{"compound": "BaMgCdSb2", "space_group": "Pnma", "system": "temperature: 300", "method": "DFT (r2SCAN)", "lattice thermal conductivity along c at 300 K by the Boltzmann equation in r2SCAN [W/(m K)]": 0.71}